First-principles data

GGA-PBEsol gives the band of the rock of SiH2 bonded to C and Si (mixed with the motion of the slab's own bonds; one mode per cell) at the reacting site before the step SiH2CH3* → SiH* + CH4(g) (at two bonded surface atoms (Si-SiH2CH3 and Si-H)) on Si(110) with adsorbed H covering the rest of the surface (1.3 nm² supercell) (remark: not checked against measurements; less sure, as it couples to atoms that were held) an absolute IR intensity A per cell (E-field perpendicular to the surface) of 0.0 km/mol.